Calculated properties

FePd₂Ni (P4/mmm), +1% biaxial strain parallel to (001); DFT (PBEsol); orbital moment of the most magnetic element 0.070 μB; total energy per atom referenced to zero strain 1.794 meV atom⁻¹; avg. in-plane stress (+ = tension) 2.174 GPa
SnZn₂Co₄Fe (P4/mmm); DFT-LDA; orbital moment of the most magnetic element 0.058 μB; Poisson's ratio ν_H in the Hill approximation 0.333; aggregate compressional wave velocity V_P 5.703 km/s; transverse sound velocity v_t of the polycrystalline aggregate 2.852 km/s; Debye temperature Θ_D from the average sound velocity 421.2 K